DFT results

Task: estimate the MACE-MPA-0 (machine-learned potential) result for BrClIn2O6 [R3m].
Answer: lowest optical phonon frequency at Γ (imaginary shown as negative) -63.28 cm^-1

Task: estimate the DFT (PBEsol) result for Ag5Cu3 [I4mm].
Answer: lowest optical phonon frequency at Γ (imaginary shown as negative) 88.64 cm^-1